First-principles data

Formula	Method	Remark	E$_{m}$ of the Cl interstitial/interstitialcy along [001] [eV]
GB diffusion of Cl in the Σ5 (310)[001] symmetric tilt GB of fcc Rh	RPBE	the same calculation in r2SCAN missed its lab check; may depend on the cell's width	0.85